Computed values

According to rev-vdW-DF2, W3Te4S2 [P1] (remark: doubtful: it includes the strain energy of another functional's geometry) has an energy of mixing from WS2 and WTe2 in the R3m structure of 17.84 meV/atom.